Pd on Hf's site in monoclinic HfO2 [P21/c] (net spin 1 μB at charge -1 and 0 μB at charge -2, in a metastable form at charge -1) was studied in DD-r2SCAN (remark: a lower electronic state was found; such values missed their lab check), where its reorganization energy in charge state -1, from the optimized geometry of charge state -2 equals 1.03 eV, its Huang–Rhys factor on the q = -1 potential energy surface, starting from the q = -2 structure equals 49, its accepting-mode phonon energy ħΩ for charge state -1, along the -1/-2 configuration coordinate equals 16 meV, its reorganization energy in charge state -2, from the optimized geometry of charge state -1 equals 1.78 eV, its Huang–Rhys factor on the q = -2 potential energy surface, starting from the q = -1 structure equals 71 and its accepting-mode phonon energy ħΩ for charge state -2, along the -1/-2 configuration coordinate equals 22 meV. Within HSE06, scandium and tungsten co-doped tetragonal-phase HfO2 (P42/nmc), at 6.25% and 3.12% of cation sites, respectively (zero pressure, one Hf29Sc2WO64 SQS) (remark: the same calculation in r2SCAN+rVV10 missed its lab check; the tetragonal cell is distorted, and is tetragonal only on average; linear only in small fields; functionals disagree widely) is found to have a mean static dielectric constant at fixed strain of 28.5, a minimum principal static dielectric constant (clamped, constant strain) of 17.6, an intermediate principal static dielectric constant (strain-clamped) of 30.9 and a largest principal static relative permittivity ε^S of 37.2. PCl3/Si(100)-(2×1)-H (one H bonded to each dimer atom) (0.85 intact molecules per nm²) was studied in ωB97M-V//r2SCAN+rVV10 (remark: not checked against measurements; at best metastable, as a reacted form is lower in r2SCAN+rVV10), where its adsorption energy (negative if bound) equals -0.39 eV. gaseous Cd(OiPr)2 was studied in PBE0-D3(BJ), where its dipole moment equals 1.52 D, its highest occupied molecular orbital (HOMO) energy equals -7.17 eV, its calculated HOMO-LUMO separation equals 6.13 eV, its zero-point energy (ZPE) equals 510.4 kJ mol⁻¹, its standard entropy S° at 298 K equals 470 J/(mol K) and its strongest IR band position (harmonic) equals 1193 cm-1. Within r2SCAN-D4//ωB97X-D3(BJ), dissociative electron capture by MoO to give Mo + O⁻ in the gas phase (remark: not checked against measurements) is found to have a reaction threshold energy from thermochemistry at 0 K of 3.85 eV. Within PBEsol + Kubo-Greenwood, randomly distributed Si vacancies in TiSi2 [Fddd, no. 70] (mean over directions with stationary atoms, defect-to-lattice-site ratio 11.9:100, or 18% of the silicon positions) (remark: not checked against measurements; the lattice partly rebuilt itself on relaxing; a cell changed shape, which a film might not allow; not fully relaxed) is found to have a residual (zero-temperature) resistivity of 153 μΩ cm and a residual electrical resistivity normalized by defect concentration of 13 μΩ cm per % of sites. Within optB88-vdW//r2SCAN+rVV10, H2 adsorbed on a full inhibitor layer of acetic acid (bound by AcOH → C2H3O2* + ½ H2; 7.6 per nm²) on bare (0001) face of ruthenium (1.57 nm² periodic slab model) (remark: r2SCAN+rVV10 missed its lab check on layers' densities and losses; includes a rearrangement of the surface) is found to have an energy change on adsorption of the intact molecule (negative if bound) of 0.08 eV. Within HSE06-D3(BJ)//r2SCAN+rVV10, MoOCl4 adsorbed on a full inhibitor layer of acetic acid (bound by AcOH + OH* → C2H3O2* + H2O; 3.4 per nm²), less one molecule per cell, on amorphous SiO2 with 4.1 OH per nm² (1.45 nm² cell) (remark: not checked against measurements; one patch of a glass that a learned potential made; the slab has a lower form) is found to have an energy change on adsorption of the intact molecule (negative if bound) of -0.98 eV. Within DD-PBE0 on HSE06 geometries, an interstitial N atom in β-Ga2O3 [C2/m, no. 12] (charge 0, spin 1/2, about C1 symmetry, nucleus: Ga with 6 O at 1.90 to 2.07 Å, 2.72 Å from the atom with the most spin) is found to have a nuclear quadrupole coupling constant (NQCC) of gallium-69 of -13.3 MHz and a spin-up minus spin-down electron count in the atom's Voronoi cell of 0.011 electrons. the gas-phase reaction Si(CH3)3(OC(CH3)(CHC(CH3)(O))) → Hacac + Si(CH2)(CH3)2 (Hacac: acetylacetone (enol)) was studied in r2SCAN-D4//PBE0-D3(BJ) (remark: not checked against measurements), where its ΔrH(298 K) equals 261.7 kJ mol⁻¹. Within r2SCAN on HSE06 geometries, an O interstitial complexed with an O interstitial in monoclinic ZrO2 (charge +1, spin 1/2, about C1 symmetry, nucleus: O with 3 Zr at 2.07 to 2.15 Å and 1 O at 2.24 Å, 2.24 Å from the atom with the most spin) (remark: in a test radical the isotropic part was over 25% off the all-electron value) is found to have a ¹⁷O Fermi contact term of -33.8 MHz and an axial component of the ¹⁷O hyperfine tensor, (A∥ − A_iso)/2 of -28.0 MHz. Within PBEsol, an interstitial Ga atom in MgO (in the lowest-energy configuration along its migration path) (remark: a rival form or path lies close; not checked against measurements) is found to have a principal value of the isotropic elastic dipole tensor, P, for q = +3 and EF = E_VBM (positive = expansive) of 30.9 eV. An O atom (bonded to 2 In, 1 Ga and 1 Zn; 3.61 Å from the defect) at interstitial H (charge -1; as a hydroxyl; nearest metals Ga at 2.4 Å, In at 2.5 Å, Zn at 2.6 Å, In at 2.7 Å and Zn at 2.7 Å) in a-InGaZnO4 obtained at a quenching rate of 270 K ps⁻¹ was studied in LAK on r2SCAN geometries (remark: such values missed their lab check; a learned potential made the glass; it may ionize in a larger cell; metals trap two of the electrons, and in HSE06 such forms are almost never as stable as charge +1; includes a lasting rearrangement of the glass), where its ¹⁷O QCC (C_Q) equals -1.32 MHz. Within ωB97M-V//r2SCAN+rVV10, the reaction N-H* + Hf(OtBu)4 → N-Hf(OtBu)3* + tBuOH (Hf(OtBu)4 = tetrakis(tert-butoxo)hafnium) on amorphous Si3N4 with 4.3 NH2 and 4.3 NH per nm² (2.33 nm² cell) (remark: r2SCAN+rVV10 missed its lab check on barriers; its edge-sharing tetrahedra may be unusually reactive; one patch of a glass that a learned potential made; the slab has a lower form) is found to have an energy barrier with respect to the adsorbed state of 0.63 eV and a ΔETS (vs. separated reactants) of -1.07 eV. Within DD-RSH-CAM, a Mo dopant on a B site in Al7BN8 [Cm, no. 8] (atomically ordered alloy) is found to have a nearest-neighbour distance dNN of Mo (neighbour: N), charge 0 of 2.09 Å, a distance of the Mo atom from the lattice site, charge 0 of 0.27 Å, a nearest-neighbour distance dNN of Mo (neighbour: N), charge -1 of 2.15 Å, a distance of the Mo atom from the lattice site, charge -1 of 0.26 Å, a nearest-neighbour distance dNN of Mo (neighbour: N), charge -3 of 2.15 Å and a distance of the Mo atom from the lattice site, charge -3 of 0.24 Å. Within LAK + Landauer transport, the P-decorated Σ9 (221)[1-10] symmetric tilt grain boundary in fcc Rh (interstitial segregant, 4.62 atoms/nm² of boundary) (remark: the same calculation in r2SCAN missed its lab check on pure metals' clean boundaries; may not be converged) is found to have a ΔRA relative to the clean boundary of 0.12 fΩ m², a resistance-area product of 0.517 fΩ m², a mean electron reflection probability of 54.0 % and a Landauer conductance divided by cross-sectional area of 1.046 ×10¹⁵ S/m². Within HSE06 on r2SCAN geometries, an In atom (with a share of the trapped electrons; neighbours O at 2.12, 2.15 and 2.16 Å; nearest metal In at 2.87 Å; 1.53 Å from the defect) at an O vacancy (charge 0; the missing O was bonded to 3 In; nearest metals In at 1.5 Å, In at 1.9 Å, In at 2.6 Å, In at 3.0 Å and In at 3.5 Å) in amorphous In-Ga-Zn oxide (In:Ga:Zn = 10:1:1) (remark: such values missed their lab check, which had only other elements; a learned potential made the glass) is found to have a ¹¹⁵In NMR quadrupolar coupling parameter C_Q of -229 MHz and a quadrupolar asymmetry parameter ηQ of 0.32. a bilayer of α-In2Se3 (fourfold side down) on α-In2Se3 (fourfold side up) in AcBbA BcCaB stacking (at +4% biaxial strain, sites lettered from the bottom, anions in capitals) was studied in optB86b-vdW (remark: not checked against measurements), where its ΔV (top vacuum − bottom vacuum) equals 19.4 mV, its interlayer shear mode frequency in the rigid-layer approximation equals 13.7 cm-1, its out-of-plane rigid-layer mode frequency equals 21.7 cm-1 and its change in average atomic-site electrostatic potential from the bottom layer to the top layer equals 18.1 mV. The reaction In* + 3 F* + H(Me2amd)(g) → In vacancy + InF2(Me2amd)(g) + HF(g) (Me2amd = N,N'-dimethylacetamidinate) at a top In atom (originally bonded to 3 O and 3 F) on fluorinated bixbyite In2O3(111), with 3.4 F per nm² (1.78 nm² cell) was studied in HSE06-D3(BJ)//r2SCAN+rVV10 (remark: r2SCAN+rVV10 missed its lab check on which materials etch), where its overall energy of reaction per atom etched equals 5.36 eV. Within transition-state theory on r2SCAN+rVV10, the reaction [C6H13S]* + MoO2Cl2 → Cl* + [C6H13S]MoO2Cl at a full inhibitor layer of hexanethiol (bound by HexSH + OH* → C6H13S* + H2O; 4.5 per nm²), less one molecule per cell, on amorphous Al2O3 surface bearing 7.2 OH groups per nm² (1.11 nm² slab cell, gas phase at 10 Pa) (remark: not checked against measurements; from a constrained structure, not a true saddle; one patch of a glass that a learned potential made; the products lie above the transition state; the separated products may be too high; the slab has a lower form; the top may be a constrained point on the way into the layer; with estimated vibrations) is found to have a log10(r_net / s⁻¹) per site at 250 °C, competing reactions neglected of -2.0, a log10(r_net / s⁻¹) per site at 400 °C, competing reactions neglected of -1.6 and a log10(r_net / s⁻¹) per site at 550 °C, competing reactions neglected of -1.3. TlPt5As [P4/mmm, no. 123] (r2SCAN-optimized geometry) was studied in LAK, where its Fermi velocity averaged over the Fermi surface equals 6.89 ×10⁵ m/s. Within HSE06 (partly with r2SCAN force constants) + T-matrix and Boltzmann transport, a Sb dopant on an Al site in cubic AlP (defects of charge +2 at 1 × 10²⁰ cm⁻³, no scattering by free electrons or holes) (remark: the same calculation in r2SCAN missed its lab check on dopants that give free carriers; the defect's scattering is probably a little low) is found to have a defect contribution to the mean phonon scattering rate at 1 THz of 0.53 ns⁻¹, a defect contribution to the mean phonon scattering rate at 1.5 THz of 3.9 ns⁻¹, a defect contribution to the mean phonon scattering rate at 2 THz of 23 ns⁻¹, a defect contribution to the mean phonon scattering rate at 3 THz of 210 ns⁻¹, a defect contribution to the mean phonon scattering rate at 4 THz of 93 ns⁻¹ and a defect contribution to the mean phonon scattering rate at 6 THz of 60 ns⁻¹. Within rev-vdW-DF2//r2SCAN+rVV10, the reaction Ru(EtCp)(dmpd) → Ru(EtCp)* + dmpd* (Ru(EtCp)(dmpd) = (2,4-dimethylpentadienyl)(ethylcyclopentadienyl)ruthenium) at a full inhibitor layer of acetylacetone (enol) (bound by Hacac → C5H7O2* + ½ H2; 3.4 per nm²), less one molecule per cell, on bare (100) face of TiN (1.78 nm² periodic slab model) (remark: not checked against measurements; from a constrained structure, not a true saddle) is found to have a ΔETS (vs. separated reactants) of 4.89 eV and a change in transition-state energy on inhibition, inhibited minus uninhibited, most favourable site on each surface of 4.51 eV. the aqueous oxidation of the Ge-Si bond of GeH(GeH3)(SiH3)-SiH3 (a cluster model of SiGe) by HO2⁻ (3 further explicit waters, etchant at 1 mol/L, an alternative to the lowest path found, multistep oxidation) was studied in ωB97M-V/SMD//B3LYP-D4 (remark: this method missed its lab check; ωB97M-V's barriers for Ge and SiGe are far above those from measured etch rates), where its maximum Gibbs energy rise from the reactants or any minimum to a later transition state at 25 °C equals 46.8 kJ mol⁻¹. AuNaGe [Imm2, no. 44] (r2SCAN-optimized geometry with lattice parameters a < b < c) was studied in r2SCAN, where its a-axis ρ₀λ figure of merit in the constant-mean-free-path approximation equals 12.9 ×10⁻¹⁶ Ω m², its ρλ along the b axis at constant λ equals 37.1 ×10⁻¹⁶ Ω m², its ρ₀λ product along c (constant mean free path approximation) equals 18.9 ×10⁻¹⁶ Ω m² and its ratio λ/⟨σ⟩ of mean free path to direction-averaged conductivity (constant λ) equals 19.0 ×10⁻¹⁶ Ω m². Within r2SCAN on r2SCAN+rVV10 geometries, a surface Al atom (bonded to 6 Ni and 4 Al, and to C of the adsorbate; level with the adsorbate-free surface's top heavy atom) beside intact adsorbed CH2 on bare (110) face of NiAl (surface coverage 1.08 nm⁻²) is found to have a ground-state partial charge on Al from Bader analysis of 1.82 e and a final-state partial charge on Al from Bader analysis, including the charge of the core hole of 0.40 e. The reaction [C5H4N]* + Ru(EtCp)2 → EtCp* + [C5H4N]Ru(EtCp)* (Ru(EtCp)2 = bis(ethylcyclopentadienyl)ruthenium) at a full inhibitor layer of pyridine (bound by pyridine → C5H4N* + ½ H2; 4.6 per nm²) on bare (110) face of molybdenum (1.54 nm² slab cell, gas phase at 10 Pa) was studied in transition-state theory on optB88-vdW//r2SCAN+rVV10 (remark: not checked against measurements; from a constrained structure, not a true saddle; with estimated vibrations), where its lg(k/s⁻¹) for the reaction starting from the adsorbed state, 250 °C equals -45.7. Cr23C6-type Co23B6 was studied in RPBE//rev-vdW-DF2 (remark: not checked against measurements; a lower electronic state may exist), where its ΔHf(298 K), harmonic approximation equals -0.143 eV atom⁻¹. Within scalar-relativistic r2SCAN, the isolated neutral Zr–In diatomic system (lowest electronic state found, interaction energy divided by the bare nuclear Coulomb repulsion) (remark: not checked against measurements; r2SCAN's free Zr atom has a configuration that isn't the lowest in CCSD(T)) is found to have a screening function at r = 1.1 Å of 0.00576, a screening function at r = 1.2 Å of 0.00422, a screening function at r = 1.3 Å of 0.00310, a screening function at r = 1.4 Å of 0.00228, a screening function at r = 1.5 Å of 0.00167 and a screening function at r = 1.6 Å of 0.00120. Within HISS, Ca on Al's site in wurtzite AlN [P63mc] (net spin 1 μB at charge 0 and 0 μB at charge -1) (remark: from an extrapolated curve; such barriers missed their lab check, and real ones can be far lower) is found to have a height of the crossing point above the initial-state minimum in the configuration coordinate diagram, hole capture at q = -1 of 0.10 eV. Within ωB97M-V without VV10//ωB97X-D3(BJ), gaseous Se(SH) (name: (sulfanyl)selenium) is found to have a dipole moment of 1.03 D. gaseous SnH2I (name: dihydridoiodotin) was studied in ωB97X-D3(BJ), where its harmonic vibrational wavenumber (mode 1 of 6, in increasing order) equals 224 cm-1, its harmonic vibrational wavenumber (mode 2 of 6, in increasing order) equals 461 cm-1, its harmonic vibrational wavenumber (mode 3 of 6, in increasing order) equals 547 cm-1, its harmonic vibrational wavenumber (mode 4 of 6, in increasing order) equals 701 cm-1, its harmonic vibrational wavenumber (mode 5 of 6, in increasing order) equals 1887 cm-1 and its harmonic vibrational wavenumber (mode 6 of 6, in increasing order) equals 1919 cm-1.